rhombohedral Ca2HfN2 (R-3m) was studied in r2SCAN+rVV10, from the optical spectrum, where its plasma frequency ωp of the free electrons equals 3.61 eV.
Within r2SCAN, from the optical spectrum, tetragonal Cs8Te (I4/m) is found to have a plasma frequency ωp of the free electrons of 2.06 eV.